| formula | symmetry | case | method | remark | result |
|---|---|---|---|---|---|
| cubic ordered In$_{0.75}$Al$_{0.25}$As | P$\bar{4}$3m, no. 215 | germanium at the indium position (GeIn), alloy with an ordered atomic arrangement | HSE06 + a hydrogenic model with r²SCAN's band mass | spin-orbit coupling matters here, and is left out; this method missed its lab check | (0/+) defect level above the top of the valence band 1.04 eV; (0/+) defect level below the bottom of the conduction band 0.00 eV |
| isolated system of one neutral potassium atom and one neutral copper atom | - | classical trajectories on the repulsive branch of the lowest potential curve found, at the stated c.m. energy | scalar-relativistic ωB97M-V | not checked against measurements | elastic momentum-transfer cross section Q$_{m}$ at 100 eV 3.19 Å²; elastic momentum-transfer cross section Q$_{m}$ at 300 eV 1.88 Å²; elastic momentum-transfer cross section Q$_{m}$ at 1000 eV 1.00 Å²; elastic momentum-transfer cross section Q$_{m}$ at 3000 eV 0.492 Å² |